Simulation summary

[DFT-r2SCAN] Rb4H2O2BrCl (space group Pm): theoretical density = 3.221 g/cc, ⟨dNN⟩ = 2.129 Å, a-axis lattice constant = 6.813 Å, length of lattice vector b = 4.460 Å, cell parameter along the c axis = 8.770 Å, conventional unit-cell parameter β = 108.1 deg
[r2SCAN+rVV10] Ge3ScGaTe6 (space group R3m): theoretical density = 5.949 g/cc, ⟨dNN⟩ = 2.805 Å, a-axis lattice constant = 4.068 Å, cell parameter along the c axis = 64.17 Å, mean Sc-site bond distance (CN = 6) = 2.921 Å